Computed values

At the B2GP-PLYP-D3(BJ)//ωB97X-D3(BJ) level, the reaction TaCl₅(PH₃)(g) + e⁻ → TaCl₅⁺(g) + PH₃(g) + 2e⁻ (remark: not checked against measurements) shows a thermochemical threshold energy at 0 K of 11.01 eV.

At the r²SCAN level, carbon at the oxygen position (C_O) in low quartz (silica) (ground-state structure at each charge state q) (remark: not checked against measurements) shows a relaxation volume (charge -2, Fermi level at the valence band top) of 5.2 Å³, a relaxation volume (charge -2, Fermi level at the conduction band bottom) of -24.6 Å³, a slope of the formation energy with tensile biaxial strain in the (001) plane (charge -2, Fermi level at the valence band top) of -24 meV/%, a slope of the formation energy with tensile strain under uniaxial stress along [100] (charge -2, Fermi level at the valence band top, minimum over orientations) of -37 meV/% and a slope of the formation energy with tensile strain under uniaxial stress along [100] (charge -2, Fermi level at the valence band top, maximum over orientations) of 18 meV/%.

According to r²SCAN, a Si dangling bond (backed by three C) with added NH2 near the interface of SiO2 on the polar faces of 4H-SiC (interface 1 (SiO₂ on the silicon face, (0001), of 4H-SiC), 0.8 Å into the 4H-SiC) (remark: one site in one model; the site was built around H, so may be tight; a lower structure may be missing; the passivant also bonds to other atoms; not checked against measurements) has a passivation reaction energy (negative if exothermic) exchanging atoms with N2 molecules and H2 molecules (Fermi level at mid-gap of 4H-SiC) of -2.01 eV and a passivation reaction energy (negative if exothermic) from NH3, releasing 1/2 H2 (Fermi level at mid-gap of 4H-SiC) of -1.02 eV.

According to transition-state theory on r2SCAN+rVV10 (no better than guessing on published processes), the initial uptake of isopropoxodimethylaluminium after the inhibitor (dimethylamino)trimethylsilane (100 Pa; a layer with a one-molecule gap in each cell wherever it stays) on bare Cu(111) versus amorphous SiO2 with 4.1 OH per nm² (precursor at 10 Pa) (remark: this method missed its lab check on sticking probabilities; first steps on ideal surfaces, not a film's selectivity; one patch of a glass that a learned potential made; the reference surface relaxed to a lower form; the slab has a lower form; this approach missed its lab check on selectivity; uptake on Cu(111) may be too high; uptake on SiO2 is rough) has a log10 of the uptake rate on Cu(111) over that on SiO2 (150 °C) of 0.0 and a log10 of the uptake rate on Cu(111) over that on SiO2 (250 °C) of 0.3.

At the LDA level, w-AlN with 6.25% Zr and 2.08% compensating vacancies on the cation sublattice (relaxed lattice parameters and positions (zero stress), one Al₄₄Zr₃N₄₈ SQS, no configurational averaging) (remark: not checked against measurements) shows a lattice constant a of 3.134 Å and a lattice constant c of 4.920 Å.

According to harmonic transition-state theory on r2SCAN+rVV10//rev-vdW-DF2, the RuCl₂(CO)₃* + AlCl₃* → RuCl(CO)₃* + AlCl₄* step on the (100) surface of RuAl with Al termination (remark: the same calculation in rev-vdW-DF2 missed its lab check on barriers; only an estimate, as no saddle converged) has a log10 of the forward rate constant in s⁻¹ (200 °C, per site at unit coverages) of 9.5, a log10 of the forward rate constant in s⁻¹ (300 °C, per site at unit coverages) of 10.0, a log10 of the forward rate constant in s⁻¹ (400 °C, per site at unit coverages) of 10.3 and a log10 of the backward rate constant in s⁻¹ (300 °C, per site at unit coverages) of 4.1.

At the transition-state theory on optB88-vdW//r2SCAN+rVV10 level, MoO2Cl2 adsorbed on a full inhibitor layer of (dimethylamino)trimethylsilane (bound by SiMe3(NMe2) + H* → SiC3H9* + C2H7N; 3.4 per nm²) on amorphous TiO₂ film surface with an areal OH density of 4.1/nm² (cell footprint 1.46 nm²) (remark: not checked against measurements; one patch of a glass that a learned potential made; with estimated vibrations) shows a log10 of the rate constant of molecular desorption in s⁻¹ (250 °C) of 11.9 and a log10 of the rate constant of molecular desorption in s⁻¹ (400 °C) of 13.0.

At the ωB97M-V//ωB97X-D3(BJ) level, the exit-channel complex of the protolysis WF₆(g) + H₂O₂(g) → W(OOH)F₅(g) + HF(g) (in the singlet electronic state) (remark: not checked against measurements) shows an enthalpy at 298 K relative to the separated reactants of -15.2 kJ/mol.